{"compound": "PbSn₅Te₆", "space_group": "No. 12", "system": "(010) surface, t_film = 20.1 Å", "method": "SCAN+rVV10", "electron affinity [eV]": 4.35}
{"compound": "Hg5S3Se2", "space_group": "C2", "system": "(100) surface, 4.7 Å film", "method": "PBEsol", "electron affinity [eV]": 3.70}
{"compound": "ScInS2", "space_group": "R-3m", "system": "(11-20) surface, 7.4 Å film", "method": "HSE06", "electron affinity [eV]": 3.38}
{"compound": "F₄Zr", "space_group": "No. 14", "system": "(001) surface, t_film = 3.8 Å", "method": "r²SCAN", "electron affinity [eV]": 5.24}
{"compound": "CdHg₂Se₄Sn", "space_group": "No. 31", "system": "(110) surface, t_film = 11.4 Å", "method": "PBEsol", "electron affinity [eV]": 3.88}
{"compound": "CLiNS", "space_group": "No. 62", "system": "(010) surface, t_film = 7.3 Å", "method": "PBEsol+D3(BJ)", "remark": "doubtful: the cells may differ in a second way, such as a distortion that only some of them made, so their differences needn't come from the stated change", "electron affinity [eV]": 1.69}
{"compound": "GaInSe₃", "space_group": "No. 9", "system": "(010) surface, t_film = 17.9 Å", "method": "r2SCAN+D3(BJ)-ATM", "electron affinity [eV]": 4.52}
{"compound": "ordered PbS₀.₂₅Se₀.₇₅", "space_group": "No. 11", "system": "(001) surface, t_film = 12.1 Å", "method": "PBEsol", "electron affinity [eV]": 3.58}
{"compound": "Pb3S2Se", "space_group": "P21/m", "system": "(010) surface, 6.3 Å film", "method": "r²SCAN", "electron affinity [eV]": 3.81}
{"compound": "HS₂Ta", "space_group": "No. 160", "system": "sheet, 2 layers thick", "method": "rev-vdW-DF2", "electron affinity [eV]": 4.33}
{"compound": "PbVO3Cl", "space_group": "Pnma", "system": "(001) surface, 10.7 Å film", "method": "r²SCAN", "electron affinity [eV]": 5.45}
{"compound": "LiCrBr4", "space_group": "P2/m", "system": "sheet, 2 layers", "method": "rVV10", "electron affinity [eV]": 5.40}